DFT results

When Al6Ca2O11 (No. 12) is calculated with DFT-r2SCAN, the magnetic moment per atom is 0.00 μ_B/atom.
When Re2La2Ca2O9 (No. 150) is calculated with DFT-HSE06, the computed electronic band gap is 2.50 eV.
We ran DFT-r2SCAN on K2MgAu9 (P-6m2) and found that its shear modulus μ is 26 GPa and its Young's modulus E is 71 GPa.
We ran DFT-r2SCAN on Pa3KP4 (No. 166) and found that its heat of formation is -1.24 eV atom⁻¹.
We ran DFT-HSE06 on BiSbO3 (No. 14) and found that its computed minimum vertical gap between the valence and conduction bands is 3.61 eV and its bandgap calculated with spin–orbit coupling (SOC) is 3.16 eV.
When NiO2 (R-3m) is calculated with r²SCAN+U+rVV10, the volume per atom is 9.7 Å3/atom.
When NdAgS2 (R-3m) is calculated with DD-RSH-CAM (remark: 4f levels left out), the computed electronic band gap is 3.02 eV.
We ran DFT-HSE06 on pyrochlore lutetium stannate and found that its computed electronic band gap is 4.46 eV.
We ran DFT-r2SCAN on ordered Rb0.5Li0.5O (No. 62) and found that its volume per atom is 14.2 Å3/atom.
When the (210) surface plane of Al2MgGeAs4 (No. 31) is calculated with r²SCAN+rVV10, the surface energy σ is 0.78 J/m².
We ran DFT-r2SCAN on Nb6ScMgLiO11 (No. 156) and found that its magnetic moment per atom is 0.00 μ_B/atom.
When C15 Ni2Ca is calculated with DFT-r2SCAN (remark: the magnetic order is undecided), the largest local moment is 0.25 μ_B, the Js is 0.10 T, the magnitude of the spin polarization at the Fermi level is 16 % and the energy of the lowest non-ferromagnetic order relative to the ferromagnetic state is 3 meV per magnetic atom.
When Ti8CN2 (No. 12) is calculated with DFT-r2SCAN, the volume per atom is 13.6 Å3/atom.
When Zr4YK6Se10 (No. 2) is calculated with r²SCAN+rVV10, the computed minimum vertical gap between the valence and conduction bands is 0.25 eV.
When HfAlLaCaO6 (No. 7) is calculated with DFT-r2SCAN, the volume per atom is 11.9 Å3/atom.
When Ta4Ir4Sr4Ba3KO24 (No. 215) is calculated with DFT-r2SCAN, the heat of formation is -2.60 eV atom⁻¹.